First-principles data

Task: estimate the AM05 result for orthorhombic Cd$_{5}$SSe$_{3}$Te (Imm2).
Answer: calculated band gap E$_{g}$ 0.5 eV

Task: estimate the HSE06 result for monoclinic Al$_{2}$GaInSb$_{4}$ (C2/m).
Answer: calculated band gap E$_{g}$ 0.0 eV